M08-SO gives C20H10N4O2 (P-1) (at 4 GPa) a theoretical smallest direct gap of 4.001 eV.

HSE06+D3(BJ) gives Ti2N2BrI (Pmm2) a theoretical smallest direct gap of 0.690 eV.

HSE06 gives Ba6SiGeO2 (I-42m) (ε = +3% along [110], all other strain components zero) a theoretical smallest direct gap of 0.331 eV.

HSE06+D3 gives CAtN (R3m) (on the lattice of CIN) a theoretical smallest direct gap of 5.103 eV.

HSE06 predicts that Ga2In2STe5 (Cm) has a theoretical smallest direct gap of 0.791 eV.

r²SCAN gives KYZnCl6 (potassium yttrium zinc chloride) (P312) a theoretical smallest direct gap of 4.940 eV.

BEEF-vdW predicts that BaSr3O3 (barium strontium oxide) (Imm2) (biaxially strained by -1% in the (001) plane) has a theoretical smallest direct gap of 0.429 eV.

HSE06 gives Cs2SnCl2At2 (I4/mmm) (at 1 GPa) a theoretical smallest direct gap of 1.959 eV and a hole mass (harmonic mean over directions) of 0.281 m_e.

HSE03 predicts that TiSiC2 (P6_3mc) (-1.5% uniaxial strain parallel to [11-20]) has a theoretical smallest direct gap of 1.793 eV.

PBEsol+D3(BJ) gives C22H4F8O2 (P-1) (at 6 GPa) a theoretical smallest direct gap of 1.601 eV.

r2SCANh predicts that beta-NiC2O4 has a theoretical smallest direct gap of 3.929 eV and a largest spin moment on one atom of 1.738 μB.

Experimentally, LiTaO3 (R3c) has a smallest direct gap of 4.9 eV (298 K). evGW0@r2SCAN predicts that LiTaO3 (R-3c) has a theoretical smallest direct gap of 5.045 eV.

r2SCANh gives ZnPb5S3Te3 (P3m1) a theoretical smallest direct gap of 1.512 eV and a median energy of the optical transitions of 3.281 eV.

r²SCAN gives HfGeS4 (I4_1/a) a theoretical smallest direct gap of 0.846 eV.

PBE0 gives K4Li2AlGaP4 (I222) (at 8 GPa) a theoretical smallest direct gap of 3.544 eV.

DD-r2SCANH gives CS14 (R-3m) (at 6 GPa) a theoretical smallest direct gap of 3.390 eV.